Computed values

gas-phase ion-pair formation e⁻ + PMe2(OtBu) → PMe2⁻ + OtBu⁺ (rearranged) + e⁻ / PBE0-D3(BJ)//ωB97X-D3(BJ) (remark: not checked against measurements) / thermochemical threshold at 0 K 8.90 eV
amorphous TiO2 with 4.1 OH per nm², tricarbonyl(trimethylenemethane)ruthenium adsorbed on a full inhibitor layer of trimethoxy(propyl)silane (bound by Si(nPr)(OMe)3 + H* → SiC5H13O2* + CH4O; 2.0 per nm²), less one molecule per cell,, 1.46 nm² cell / transition-state theory on rev-vdW-DF2//r²SCAN+rVV10 (remark: not checked against measurements; one patch of a glass that a learned potential made; with estimated vibrations) / Ea(molecular desorption, 250 °C) in the Arrhenius rate law 0.56 eV / log10 of the molecular desorption rate constant in s⁻¹ at 150 °C 10.8 / log10 of the molecular desorption rate constant in s⁻¹ at 250 °C 12.1 / log10 of the molecular desorption rate constant in s⁻¹ at 350 °C 13.0
a-HfO2 with OH coverage of 6.7 nm⁻², surface O atom (bonded to 3 Hf, and to Cl of the adsorbate; 2.5 Å below the adsorbate-free surface's top heavy atom) beside intact adsorbed ClF3, adsorbate coverage of 0.84 per nm² / r²SCAN+rVV10 (remark: one small patch, and a learned potential made the glass; at best metastable, as a reacted form is lower) / smallest bonded O–Hf distance 2.23 Å / longest O–Hf bond 2.37 Å / O–Cl bond length to the adsorbate 1.95 Å
gas-phase dissociative electron attachment e⁻ + GaMe2Cl → GaMeCl + CH3⁻ / B2GP-PLYP-D3(BJ)//ωB97X-D3(BJ) (remark: not checked against measurements) / thermochemical threshold at 0 K 3.20 eV
diamond cubic Si [Fd-3m], Ge on Si's site next to interstitial C, charge -1, spin 1/2, about Cs symmetry, nucleus: Si with 4 Si at 2.37 to 2.44 Å, 3.37 Å from the atom with the most spin / hybrid DFT (HSE06) / N↑ − N↓ in the atom's Voronoi cell 0.039 electrons / Ns↑ − Ns↓ in the atom's PAW sphere 0.006 electrons / p-orbital spin population in the atom's PAW sphere -0.003 electrons / d-projected spin magnetization within the atom's PAW sphere 0.005 electrons
an O vacancy in amorphous In-Ga-Zn oxide (In:Ga:Zn = 1:2:1), mean over O sites bonded to 3 In + 1 Ga / DFT (r2SCAN) (remark: a learned potential made the glass; not checked against measurements) / ΔE_site relative to the average oxygen site (charge +2) -0.13 eV
gas-phase ion-pair formation e⁻ + ScH(OMe)2 → ScH(OMe)⁺ + OCH3⁻ + e⁻ / PBE0-D3(BJ)//ωB97X-D3(BJ) (remark: not checked against measurements) / thermochemical threshold at 0 K 9.55 eV
W at the Σ11 (113)[1-10] STGB in fcc Ir, substituted for Ir, areal solute concentration 8.16 atoms/nm² / DFT (r2SCAN) / shortest W–Ir interatomic distance 2.64 Å / nearest-neighbor W-W distance (shortest) 2.72 Å / Bader charge of the W solute 1.11 e / change in grain boundary normal expansion with respect to the clean boundary 0.06 Å